Calculated properties

greenockite (CdS), Mg-for-Cd substitution (MgCd), 1 out of 18
functional: r2SCAN
substitution energy: -1.7 eV